First-principles data

When an In atom (with a share of the trapped electrons; neighbours O at 2.10, 2.19, 2.34 and 2.63 Å; nearest metal Zn at 2.86 Å; 2.0 Å from the defect) at an O vacancy holding one H (charge -1; as H on metal; the missing O was bonded to 1 In, 2 Ga and 1 Zn; nearest metals Zn at 1.6 Å, In at 2.0 Å, Ga at 2.3 Å, In at 3.2 Å and Ga at 3.4 Å) in amorphous InGaZnO$_4$ with a low mass density of 5.24 g cm⁻³ is calculated with HSE06 ΔSCF on r2SCAN geometries (remark: not checked against measurements; a learned potential made the glass; it may ionize in a larger cell; metals trap two of the electrons, and in HSE06 such forms are almost never as stable as charge +1; without the cell's charged background, about 0.2 eV higher per unit of positive charge), the core-level In 3d binding-energy shift (relative to its element's mean in the defect-free film) is -1.01 eV.